DFT results

formula & symmetry & method & result \\
\hline
(101)-oriented WHfSi surface & Pnma & r2SCAN meta-GGA & surface energy γ 2.56 J m⁻² \\
(130)-oriented VTi4N4 surface & I4/m & r2SCAN meta-GGA & electron work function 2.95 eV \\
CuMnTeO4F2 & Pna21 & r²SCAN+U & bulk modulus 100 GPa \\
(100)-oriented Fe6Mn2Zr surface & I4_1/amd & r2SCAN meta-GGA & surface energy γ 2.04 J m⁻² \\
Th7Ni2N5 & Cmmm & r2SCAN meta-GGA & E_form -1.31 eV/atom \\
Cs3CdO5N & P-1 & r2SCAN meta-GGA & volume per atom 22.6 Å³/atom \\
CaMgRh2O5 & P21/m & r2SCAN meta-GGA & E_form -1.92 eV/atom \\
Cu2Bi2O5 & Iba2 & r²SCAN+rVV10 & largest atomic magnetic moment 0.57 μ_B; magnetic polarization J 0.00 T; E(lowest non-FM order) − E(FM) -76 meV per magnetic atom \\
ZrSi3 & Pmma & r2SCAN meta-GGA & volume per atom 17.9 Å³/atom \\
Sc2SeS2 & C2/c & r²SCAN+rVV10 & calculated density 3.52 g/cm3; formation energy with respect to competing phases 43 meV atom⁻¹; atomisation energy per atom 5.55 eV/atom \\
Ga3InN4 & Pmc2_1 & r2SCAN meta-GGA & volume per atom 12.3 Å³/atom \\
AuGeN & R-3m & r2SCAN meta-GGA & E_form 0.03 eV/atom \\